Simulation summary

formula, symmetry, system, functional, remark, "uniaxial stress, positive in tension [GPa]"
Li3Au intermetallic, Fm-3m, +3% uniaxial strain along [001], DFT-r2SCAN, -, 0.206
zinc blende ZnS, -, "+2% uniaxial strain along [110], other dimensions held", DFT-PBEsol, doubtful, 2.406